Calculations on the initial uptake of tricarbonyl(2,3-dimethylbutadiene)ruthenium after the inhibitor trimethoxy(propyl)silane (100 Pa; a layer with a one-molecule gap in each cell wherever it stays) on bare TiN(100) versus amorphous Si3N4 with 4.3 NH2 and 4.3 NH per nm² (precursor at 10 Pa) with transition-state theory on optB88-vdW//r²SCAN+rVV10 (no better than guessing on published processes) (remark: r2SCAN+rVV10 missed its lab check on sticking probabilities; first steps on ideal surfaces, not a film's selectivity; one patch of a glass that a learned potential made; the limits are for a further step that takes 1 s or no time; the slab has a lower form; this approach missed its lab check on selectivity) yield a lower limit of log10 of the uptake rate on TiN(100) over that on Si3N4 (150 °C) of 12.5 and a upper limit of log10 of the uptake rate on TiN(100) over that on Si3N4 (150 °C) of 14.2.